## Mn2YSiP (I4mm)
MACE-MPA-0 (machine-learned potential) results
shear modulus (Hill average): 75.11 GPa
Young's modulus (Hill average): 187.1 GPa
elastic constant C11: 217.8 GPa
elastic constant C12: 83.52 GPa
elastic constant C13: 81.78 GPa
elastic constant C33: 178.2 GPa

## Ga5P3Sb2 (R3m), using the In5P3Sb2 cell parameters
r2SCAN results
mean distance to the nearest neighbour: 2.578 Å
mean distance from the Ga site to its 4 nearest neighbours: 2.673 Å

## SnZrS3Te (P3m1)
r2SCAN+rVV10 results
energy of formation: -1.06 eV/atom

## cubic SnBaO3 (Pm-3m)
r2SCAN results
density: 7.159 g/cm³
mean distance to the nearest neighbour: 2.237 Å
lattice constant a: 4.131 Å
mean distance from the Sn site to its 6 nearest neighbours: 2.066 Å
measured: density = 7.24 g/cm³ (cubic, 298 K), a = 4.119 Å (cubic perovskite)

## Mg2Si2As3P (C2)
SCAN+rVV10 results
remark: doubtful: it includes the strain energy of another functional's geometry
energy of formation: -0.41 eV/atom

## In2Sc2LuN5 (Imm2)
PET-OMat-S (machine-learned potential) results
energy of formation: -1.05 eV/atom

## PbTlYI6 (P312)
MS-PBEl results
energy of formation: -1.06 eV/atom

## NaBVO4 (I-4)
r2SCAN results
remark: without LO-TO splitting
top optical phonon: 961 cm-1